tetragonal AuIn4 in No. 139; SevenNet-l3i5 (machine-learned potential); volume 25 A^3/atom
cubic lanthanum hexaboride in No. 221, at 2.5 GPa; PET-MAD-S 1.6 (machine-learned potential); lowest optical-branch frequency at the BZ center (negative for an imaginary mode) 138.6 1/cm